Within a dielectric-dependent hybrid + spin-orbit coupling, Ba0.5Pb0.5SnO3/SrZrO3 on SrZrO3(001) (remark: this method failed a lab check: barrier for electrons) is found to have a conduction band discontinuity ΔEc (positive if higher in the second layer) of 2.54 eV.

PtCoO2 (0001) (R-3m) grown on HfO2 (210) (Pca21) was studied in r2SCAN+rVV10, where its shortest distance across the interface equals 1.98 Å and its interface dipole equals 0.840 eV.

Within r2SCAN+rVV10, Ru5Si3 (110) (Pbam) grown on TaN (10-11) (P-6m2) is found to have a work of separation per unit area of 5.07 J m-2, a shortest distance across the interface of 2.13 Å and a contact potential difference Φ(film) − Φ(substrate) of 0.436 eV.

Within r2SCAN+rVV10, LaGa2 (10-12) (P6/mmm) grown on AgAlSe2 (101) (I-42d) (remark: this method failed a lab check: work of separation) is found to have a work of separation per unit area of 1.75 J m-2.